First-principles data

γ-CuBr in F-43m by r2SCAN+D3 -> net magnetic moment μ 0.00 μ_B/atom
rhombohedral Rh17Sm2 in R-3m by PBE (remark: 4f moments left out) -> net magnetic moment μ 0.00 μ_B/atom
Rb2Lu3AsS4 in R-3m by r2SCAN -> net magnetic moment μ 0.00 μ_B/atom
LiAgV2Cl6 in R3 by r2SCAN+U -> net magnetic moment μ 0.00 μ_B/atom
tetragonal Os2Si in I4/mmm by PBE -> net magnetic moment μ 0.00 μ_B/atom
monoclinic Bi2Pb2O4S in P2/m by rev-vdW-DF2 -> net magnetic moment μ 0.00 μ_B/atom
rhombohedral Au3K2CsAs2 in R-3m by r2SCAN -> net magnetic moment μ 0.00 μ_B/atom
orthorhombic NbNi2Te2 in Pnma by r2SCAN+rVV10 -> net magnetic moment μ 0.00 μ_B/atom
Rb2FeF5 in P4/mmm by r2SCAN -> net magnetic moment μ 0.00 μ_B/atom
trigonal RhNiCl6 in P312 by r2SCAN+U -> net magnetic moment μ 0.12 μ_B/atom
monoclinic Bi3Na3O8 in Pm by r2SCAN -> net magnetic moment μ 0.00 μ_B/atom
rhombohedral GdCs7O4S in R3 by PBE -> net magnetic moment μ 0.54 μ_B/atom
Li2TcCl6 in P-31c by r2SCAN -> net magnetic moment μ 0.00 μ_B/atom
tetragonal PtCoFe in I4mm by PBE -> net magnetic moment μ 1.63 μ_B/atom
trigonal CdAgP7 in P321 by r2SCAN -> net magnetic moment μ 0.00 μ_B/atom
cubic MgCaRb2F6 in Fm-3m by PBE -> net magnetic moment μ 0.00 μ_B/atom
hexagonal Al3Pt2Ce in P6/mmm by r2SCAN -> net magnetic moment μ 0.00 μ_B/atom
Hf5CoIn3 in I4mm by r2SCAN -> net magnetic moment μ 0.11 μ_B/atom
CuScP2Se6 in P-31c by r2SCAN+rVV10 -> net magnetic moment μ 0.00 μ_B/atom
hexagonal Mo2TaB6 in P6/mmm by PBE -> net magnetic moment μ 0.00 μ_B/atom
orthorhombic Sc2Ba2O5 in Ima2 by r2SCAN -> net magnetic moment μ 0.00 μ_B/atom
orthorhombic NiPbO3 in Pnma by r2SCAN+rVV10 -> net magnetic moment μ 0.00 μ_B/atom
cubic ZnCo6MnH2 in Fm-3m by PBE -> net magnetic moment μ 0.28 μ_B/atom
tetragonal SnInAgSe4 in I-4 by r2SCAN+rVV10 -> net magnetic moment μ 0.00 μ_B/atom